DFT results

Calculations on a N atom occupying an O lattice site adjacent to a N atom occupying an O lattice site in anatase O2Ti [No. 141] (-1 charge state, S = 1/2, symmetry close to C1) with DD-PBE0 on HSE06 geometries (remark: this charge is never the stable one) yield a total spin population on the N atoms of 0.86 electrons, a total spin population on the O atoms of 0.17 electrons and a total spin population on the Ti atoms of -0.03 electrons.